Simulation summary

Formula  Space group  System  Method  Result
NiTi$_2$  Fd$\bar{3}$m  Mo substitutional on Ti (Mo$_\text{Ti}$) (6-fold site), 1 in 16  DFT (LDA)  average DOS within approximately ±0.4 eV of the Fermi level 1.450 states/eV per atom
SnZn$_2$La$_5$  I4/mcm  neutral La vacancy (V$_\text{La}$) (14-fold site), 32-atom cell  HSEsol  average DOS within approximately ±0.4 eV of the Fermi level 0.957 states/eV per atom
BiY$_2$O$_2$  I4/mmm  Sn substitutional on Bi (Sn$_\text{Bi}$), 1 in 5  r2SCAN+SOC  average DOS within approximately ±0.4 eV of the Fermi level 0.144 states/eV per atom
Pt$_3$SnS$_5$Te$_3$  P1  Se substitutional on Te (Se$_\text{Te}$) (site 3 of 3), 1 in 6  r2SCAN+D3(BJ)  average DOS within approximately ±0.4 eV of the Fermi level 0.167 states/eV per atom
Au$_4$CdMg$_3$Ba$_3$  Cm  -  DFT-PBEsol  average DOS within approximately ±0.4 eV of the Fermi level 0.542 states/eV per atom; excess enthalpy over a mechanical mixture of Immm Ba$_3$Mg$_4$Au$_4$ and Immm Ba$_3$Cd$_4$Au$_4$ -5.856 meV/atom
Ti$_4$Hf$_3$N$_7$  R3m  O substitutional on N (O$_\text{N}$) (site 1 of 7), 14.3% O  TM  average DOS within approximately ±0.4 eV of the Fermi level 0.411 states/eV per atom
Zn2SeO3  Pn-3m  -  DFT-PBEsol  average DOS within approximately ±0.4 eV of the Fermi level 0.819 states/eV per atom
Pd7Cu3  C2/m  -  SOGGA  average DOS within approximately ±0.4 eV of the Fermi level 1.083 states/eV per atom